Simulation summary

compound, space group, system, theory, remark, energy of substitution [eV]
Ba2GeAs2, "P21/c, #14", "In(Ge), 1 out of 8", r2SCAN, -, 0.35
NbCo2, "Fd-3m, #227", "Au(Nb), 1 out of 8", PBEsol, -, 0.40
CrWN2, "Cm, #8", "Ti(W), 1 out of 8", MACE-MPA-0 (machine-learned potential), -, -2.84
Ba2CuZn, "P63/mmc, #194", "Fe(Cu), 1 out of 8", r2SCAN, doubtful, 1.19